{"formula": "CdHg2Te3", "sg": "Cmc21", "xc": "HSE06", "CBM effective mass [m₀]": 0.04}
{"formula": "TiSi2C3", "sg": "P3m1", "xc": "PBEsol", "bulk modulus K [GPa]": 200}
{"formula": "In2YCsBr5Cl", "sg": "P1", "xc": "PBEsol", "density ρ [g/cc]": 3.802, "average nearest-neighbor distance ⟨dNN⟩ [Å]": 2.881, "unit-cell edge length a [Å]": 7.968, "cell parameter along the b axis [Å]": 7.982, "c [Å]": 8.342, "⟨dNN⟩ for Cl [Å]": 2.625}
{"formula": "Na3HF2", "sg": "Immm", "case": "+1.6% uniaxial strain along [001]", "xc": "SevenNet-0 (machine-learned potential)", "volume [Å^3/atom]": 13}